DFT results

formula, symmetry, theory, optical index n, refractive index anisotropy (Δn), observed
trigonal SrAlSiH, P3m1, "r2SCAN, of the electrons alone, at long wavelengths", 3.359, 0.356, -
rhombohedral Na3TlF6, R3, "r2SCAN, of the electrons alone, at long wavelengths", 1.446, 0.008, -
rhombohedral BaTiO3, R3m, "r2SCAN, of the electrons alone, at long wavelengths", 1.593, 0.195, "BaTiO3 (P4mm): refractive index = 2.365 (at 546 nm); BaTiO3 (tetragonal, P4mm): size of the birefringence = 0.055 (single crystal, at 589 nm, 298 K)"
LiSc(CN2)2, C2/m, "r2SCAN, of the electrons alone, at long wavelengths", 2.031, 0.769, -
trigonal Li2BaW2O8, P-3, "r2SCAN, of the electrons alone, at long wavelengths", 1.629, 0.009, -
monoclinic LiBH4, Cc, "r2SCAN, of the electrons alone, at long wavelengths", 1.583, 0.020, -
cubic LiRaCl3, Pm-3m, "r2SCAN, of the electrons alone, at long wavelengths", 1.780, 0.000, -
spinel MgIn2S4, -, "r2SCAN, of the electrons alone", 2.369, 0.000, -
tetragonal RbNaO, P4/nmm, "r2SCAN, of the electrons alone, at long wavelengths", 1.764, 0.024, -
orthorhombic KNaZn2P2, Pmma, "r2SCAN, of the electrons alone", 2.703, 0.778, -
cubic Cs2AgGaF6, Fm-3m, "r2SCAN, of the electrons alone, at long wavelengths", 1.590, 0.000, -
AgGaGeSe4, I-4, "r2SCAN, of the electrons alone, at long wavelengths", 2.750, 0.003, -
orthorhombic La2ZnO4, Cmce, "r2SCAN, of the electrons alone, at long wavelengths", 2.169, 0.128, -
rhombohedral YZn3P3, R3m, "r2SCAN, of the electrons alone, at long wavelengths", 3.449, 0.049, -
orthorhombic MgCdGeSe4, Pnma, "r2SCAN, of the electrons alone, at long wavelengths", 2.586, 0.203, -
tetragonal CdBeSiO4, I-4, "r2SCAN, of the electrons alone, at long wavelengths", 1.755, 0.035, -
rhombohedral CuScO2, -, "r2SCAN, of the electrons alone, at long wavelengths", 2.344, 0.189, -
orthorhombic Cu3PSe3S, Pmn21, "r2SCAN, of the electrons alone, at long wavelengths", 3.303, 0.054, -
rhombohedral NaInO2, R-3m, "r2SCAN, of the electrons alone, at long wavelengths", 1.891, 0.216, -
rhombohedral Li3In3Mo2O12, R3, "r2SCAN, of the electrons alone, at long wavelengths", 2.250, 0.033, -
CaFe2O4-type BaLa2O4, -, "r2SCAN, of the electrons alone, at long wavelengths", 2.055, 0.041, -
pyrochlore Sc2Si2O7, Fd-3m, "r2SCAN, of the electrons alone, at long wavelengths", 2.027, 0.000, "Sc2Si2O7 (thortveitite, C2/m): refractive index = 1.756 (single crystal, at 589 nm, least principal value)"
rhombohedral BaTeO3, R3m, "r2SCAN, of the electrons alone, at long wavelengths", 2.113, 0.115, -
rhombohedral Pb2ScSbO6, R3, "r2SCAN, of the electrons alone, at long wavelengths", 2.326, 0.024, -